Computed values

We ran MACE-MPA-0 (machine-learned potential) on Pt3Co2 [C2/m] and found that its formation energy is -0.07 eV/atom.

We ran DFT (LDA) on In5Hf4Zn [P4/mmm] (remark: doubtful: it includes the strain energy of another functional's geometry) and found that its formation energy is -0.12 eV/atom.

When SnHfS2Te2 [Imma] is calculated with DFT (r2SCAN), the formation energy is -0.75 eV/atom.

When Au3Ag2MgSr [C2] is calculated with N12, the formation energy is -0.35 eV/atom.